GGA-PBE gives orthorhombic Au₂O₃(0 1 0) surface (space group Fdd2) (film 9.6 angstroms in thickness) a valence band maximum below the vacuum level of 6.59 eV.

GGA-PBE predicts that rhombohedral ordered Ga₀.₅Al₀.₅P(112̄0) surface (space group R3m) (film 7.7 angstroms in thickness) has a valence band maximum below the vacuum level of 5.51 eV.